Computed values

Within r²SCAN, MgLa3S (Pmmm) is found to have a mean atomic volume of 33.2 Å3/atom.

TiCo2As2 (P-3m1) (uniaxially strained by +1.5% along [1-100], zero transverse strain) was studied in GGA-PBEsol, where its DOS within ~0.2 eV of E_F equals 0.829 states/eV per atom, its E(ε) − E(0) equals 2.271 meV/atom and its uniaxial tensile stress (negative in compression) equals 3.574 GPa.

Tl2AsBi (I-42d) (under biaxial strain of +2.4% in the (110) plane) was studied in GGA-PBEsol, where its DOS within ~0.2 eV of E_F equals 0.190 states/eV per atom, its E(ε) − E(0) equals 7.132 meV/atom and its mean in-plane stress (negative in compression) equals 1.371 GPa.

Within r2SCAN+rVV10, InSnTe (R-3m) (remark: doubtful: it includes the strain energy of another functional's geometry) is found to have an E_f of -0.28 eV/atom.

Co5Cu2Ti7 (P4/mmm) (lattice parameters set to Co5Cu2Al7 values) was studied in GGA-PBEsol, where its DOS within ~0.4 eV of E_F equals 1.123 states/eV per atom.

ordered Hf0.5Ti0.5SnS4 (P3m1) was studied in r2SCAN+D3(BJ), where its a equals 3.593 Å, its c equals 23.45 Å, its ρ equals 4.562 g/cm3 and its average nearest-neighbour interatomic distance equals 2.523 Å.

Within MACE-MPA-0 (machine-learned potential), LaSeO (Cmce) is found to have a mean atomic volume of 21.0 Å3/atom.

Sr3Sn2GeF18 (R32) was studied in G0W0+BSE, where its extinction coefficient k at 193 nm equals 0.000.